First-principles data

RPBE ΔSCF on r2SCAN+rVV10 geometries gives a surface Ru atom (bonded to H, 6 Al and 4 Ru, and to C of the adsorbate; 0.2 Å above the adsorbate-free surface's top heavy atom; one of 2 alike) beside reacted CoCp2 (split into C10H8Co (on Ru) and 2 × H (on Ru)) on bare RuAl(110) (coverage 1.00 per nm²) (remark: its lab check passed, but had no case like this; its calibration, in a metal, may not carry over; other products may be lower) a core-level Ru 3d5/2 binding energy (from the Fermi level, calibrated to one measured line) of 279.13 eV. r2SCAN ΔSCF on r2SCAN+rVV10 geometries predicts that a surface Ru atom (bonded to 3 H and 9 Ru, and to N of the adsorbate; 0.1 Å above the adsorbate-free surface's top heavy atom) beside intact adsorbed BuNH2 on ruthenium (0001) bearing a complete H adlayer in the fcc positions (adsorbed at a surface density of 0.99 × 10¹⁴ per cm²) (remark: its lab check passed, but had no case like this) has a core-level Ru 3d5/2 binding energy (from the Fermi level, calibrated to one measured line) of 279.96 eV, a core-level Ru 3d5/2 binding-energy shift (relative to the substrate's own line) of -0.04 eV, an initial-state part of the Ru 3d5/2 shift (relative to the substrate's own line) of 0.05 eV and a final-state (screening) part of the Ru 3d5/2 shift (relative to the substrate's own line) of -0.09 eV.